First-principles data

## a free-standing (011) film of 8 cation layers cut from polar orthorhombic (Pca21) HfO2, polar axis c, with 2 × (OH⁻ added on the positive face and H⁺ added on the negative face) per 37 Å² cell
r²SCAN+rVV10 results
remark: not checked against measurements; it may have no barrier to the lower form; only metastable
interlayer spacing between cation layers 1 and 2 (numbered from the positively polarized surface): 1.504 Å
interlayer spacing between cation layers 2 and 3 (numbered from the positively polarized surface): 1.841 Å
interlayer spacing between cation layers 3 and 4 (numbered from the positively polarized surface): 1.694 Å
interlayer spacing between cation layers 4 and 5 (numbered from the positively polarized surface): 1.700 Å
interlayer spacing between cation layers 5 and 6 (numbered from the positively polarized surface): 1.719 Å
interlayer spacing between cation layers 6 and 7 (numbered from the positively polarized surface): 1.795 Å